Simulation summary

tetragonal InAl₂PAs₂ (space group I4̄m2) | PBEsol | bulk modulus: 71 GPa
cubic ordered Sn₀.₆₂₅Ge₀.₃₇₅ (space group P4̄3m) | PBE (remark: doubtful) | density of states within about 0.4 eV of the Fermi level: 0.088 states/eV per atom